compound, space group, system, functional, result
Al4ZnCdO8, "F-43m, #216", -, MACE-MPA-0+D3(BJ) (machine-learned potential), G_VRH 77.17 GPa; E_VRH 203.7 GPa; elastic stiffness constant C11 245.6 GPa; elastic stiffness constant C12 159.1 GPa; elastic stiffness constant C44 113.7 GPa; Poisson's ratio νH in the Hill approximation 0.319
In2CO, P-6m2, -, MACE-MPA-0 (machine-learned potential), G_VRH 31.08 GPa; E_VRH 84.20 GPa; elastic stiffness constant C11 130.2 GPa; elastic stiffness constant C12 94.54 GPa; elastic stiffness constant C13 68.14 GPa; elastic stiffness constant C33 146.2 GPa
MgHgCl2Br2, Cm, -, PET-OMat-S+D3(BJ) (machine-learned potential), G_VRH 8.17 GPa; E_VRH 21.54 GPa
Ga5In2As7, "R3m, #160", -, PET-OMAD-S (machine-learned potential), G_VRH 31.29 GPa; E_VRH 79.90 GPa; elastic stiffness constant C11 106.3 GPa; elastic stiffness constant C12 38.43 GPa; elastic stiffness constant C13 31.93 GPa; elastic stiffness constant C33 119.4 GPa
Zn5MgO6, "Cm, #8", -, rigid-ion Morse (force field), G_VRH 37.52 GPa; E_VRH 103.6 GPa; Poisson's ratio νH in the Hill approximation 0.381; polycrystalline P-wave velocity 6.068 km/s; transverse wave speed cT in a polycrystalline solid 2.663 km/s; Debye temperature ΘD from the average sound velocity 394.4 K
CoPtSi4, P4/mmm, -, PET-OMat-S (machine-learned potential), G_VRH 46.72 GPa; E_VRH 127.0 GPa; elastic stiffness constant C11 234.9 GPa; elastic stiffness constant C12 82.63 GPa; elastic stiffness constant C13 129.8 GPa; elastic stiffness constant C33 203.6 GPa
Al4NP3, R3m, on the lattice of Ga4NP3, GGA-PBE, G_VRH 39.26 GPa; E_VRH 102.0 GPa; elastic stiffness constant C11 127.8 GPa; elastic stiffness constant C12 69.62 GPa; elastic stiffness constant C13 44.75 GPa
MoTaN2, "P-6m2, #187", -, PET-OMat-S (machine-learned potential), G_VRH 183.1 GPa; E_VRH 468.3 GPa; elastic stiffness constant C11 597.7 GPa; elastic stiffness constant C12 212.5 GPa; elastic stiffness constant C13 221.8 GPa; elastic stiffness constant C33 675.5 GPa